Task: estimate the r2SCAN result for intermetallic Co₄Ni₅ (I4/mmm).
Answer: cell volume per atom 10.6 Å³/atom

Q: What does r2SCAN give for Li4TmY3Se8 (R-3m)?
A: The cell volume per atom is 23.0 Å³/atom.

Task: estimate the r2SCAN result for beta-nickel hydride.
Answer: cell volume per atom 6.2 Å³/atom

Q: What does r2SCAN give for Na₃Dy₂(BO₃)₃ (Amm2)?
A: The cell volume per atom is 11.0 Å³/atom.

Task: estimate the r²SCAN+rVV10 result for Sr₄As₂N (I4/mmm).
Answer: cell volume per atom 27.8 Å³/atom

Task: estimate the r2SCAN result for intermetallic Rh₂Pt₆In (P4₂/mnm).
Answer: cell volume per atom 15.3 Å³/atom

Task: estimate the r2SCAN result for silver aluminum sulfide (Ag₃AlS₃) (P2₁/c).
Answer: cell volume per atom 20.4 Å³/atom

Task: estimate the r²SCAN+rVV10 result for C₁₄H₂₆CdN₂O₁₄S₂ (P1̄).
Answer: cell volume per atom 9.3 Å³/atom

Task: estimate the r²SCAN+rVV10 result for C₂₀H₂₄As₂Cl₂O₄S₄ (P1̄).
Answer: cell volume per atom 11.0 Å³/atom

Task: estimate the r2SCAN result for intermetallic Pd₂AgSn (Fm3̄m).
Answer: cell volume per atom 16.7 Å³/atom

Q: What does r2SCAN give for Pt3AgZn2 (P4/mmm)?
A: The cell volume per atom is 14.8 Å³/atom.

Task: estimate the r2SCAN result for yttrium platinum boride (YPt₃B) (P2₁/m).
Answer: cell volume per atom 15.8 Å³/atom

Task: estimate the r2SCAN result for palladium tin silicide (Pd₂SnSi) (Pmc2₁).
Answer: cell volume per atom 17.3 Å³/atom

Task: estimate the r2SCAN result for strontium nickel palladium germanide (Sr₂NiPd₃Ge₄) (P4̄m2).
Answer: cell volume per atom 19.3 Å³/atom

Q: What does r2SCAN give for intermetallic ScCu₅Sn₂ (P4/mmm)?
A: The cell volume per atom is 15.3 Å³/atom.

Q: What does r2SCAN give for intermetallic Mg₃Ag₅ (Cmmm)?
A: The cell volume per atom is 17.8 Å³/atom.